| Compound | System | Theory | Remark | ⁷¹Ga quadrupolar coupling constant C_Q [MHz] |
|---|---|---|---|---|
| amorphous form of InGaZnO4 | Ga atom (bonded to 4 O; 3.61 Å from the defect) at an O vacancy (charge 0; the missing O was bonded to 3 In and 1 Ga; nearest metals Ga at 1.8 Å, In at 2.0 Å, In at 2.3 Å, In at 2.6 Å and Ga at 3.6 Å) | HSE06 on r²SCAN geometries | such values missed their lab check; a learned potential made the glass; it may ionize in a larger cell | 12.6 |